First-principles data

reaction Ru(PhEt)(chd)* + O* → Ru(chd)* + cyclo[C(CH2CH3)(O)CHCHCHCHCH]* on Ru(0001), PhEt: ethylbenzene, chd: 1,3-cyclohexadiene
functional: optB88-vdW//rev-vdW-DF2
remark: the same calculation in rev-vdW-DF2 missed its lab check; the path may rise further; only an estimate, as no saddle converged
activation barrier from the separately adsorbed reactants: 2.00 eV

reaction step from N(CH₃)₂* and N₂H₄* to HN(CH₃)₂* and NH₂NH* on the Mo(321) facet
functional: RPBE//rev-vdW-DF2
remark: a much lower path may exist
activation barrier from the separately adsorbed reactants: 1.39 eV

the reaction Rh(EtCp)(chd)* + H* → Rh(chd)* + EtCpH* on Rh(111), EtCpH: 1-ethylcyclopentadiene, chd: 1,3-cyclohexadiene
functional: rev-vdW-DF2
remark: this method missed its lab check; the path may rise further; only an estimate, as no saddle converged
activation barrier from the separately adsorbed reactants: 0.71 eV

*CH₃C(O)CHCCHCH + *O → *CH₃C(O)CHCCHC + *OH on Ir(111)
functional: RPBE//rev-vdW-DF2
activation barrier from the separately adsorbed reactants: 1.33 eV